DFT results

r2SCAN, of the electrons alone, at long wavelengths gives λ-tantala a birefringence of 0.322 and a refractive index of 2.305. Measurements on Ta2O5 (phase not stated) find a refractive index of 2.24 (single crystal, at 514.5 nm).